First-principles data

According to LDA, Sc3InN4 (Pm-3m) has a calculated electronic band gap of 0.25 eV.